CuCoS2 (P21/m) by r2SCAN -> electron density of states mass 1.7 m_e, effective density of conduction states at 300 K 5.6e+19 per cm³, distance to the next conduction band 0.32 eV, hole mass 1.4 m_e, hole density of states mass 2.3 m_e, effective density of valence states at 300 K 8.6e+19 per cm³
Eu(CH$_{3}$ON)$_{2}$(HCO$_{2}$)$_{3}$ (C2, monoclinic) by r2SCAN -> mean electron effective mass 25.00 m_e
Ca5Sn2Te2 (Cmce) by r2SCAN+rVV10 -> bulk modulus 42 GPa
Ti$_{2}$V$_{2}$O$_{7}$ (C2/m, monoclinic) by r2SCAN+U -> electron mass (at 13° from the normal to the ab plane) 2.9 m_e, electron mass (at 13° from a) 22 m_e